Q: What does RPBE give for Re at the Σ11 (113)[1-10] symmetric tilt grain boundary in bcc Mo (one solute atom per 0.99 nm²) (remark: the same calculation in r2SCAN missed its lab check)?
A: The segregation energy from a substitutional site in bulk Mo (negative if bound) (most stable site) is -0.45 eV.

Task: estimate the DFT (PBEsol) result for Ni at the coincidence boundary between Mo (001) and TiN (001) (1 solute per 0.79 nm², 8:9 surface unit cell match, twist angle 45°, TiN strain -0.7% and -0.7%) (remark: not checked against measurements; an idealized interface, with no sites tried inside the TiN).
Answer: segregation energy from a substitutional site in bulk Mo (negative if bound) (most stable site) -2.54 eV

Q: What does r2SCAN meta-GGA give for the W-decorated Mo(110)–bcc Ta(110) coincidence interface (one solute per 0.63 nm² of interface, lattice-matched at 9:8 surface cells with a 19.5° twist, mismatch strain of 1.1% and 1.1% taken up by Ta) (remark: not checked against measurements; an idealized interface, with no sites tried inside the Ta; an atom of the conductor has entered the other material)?
A: The segregation energy from a substitutional site in bulk Mo (negative if bound) (most stable site) is 0.00 eV.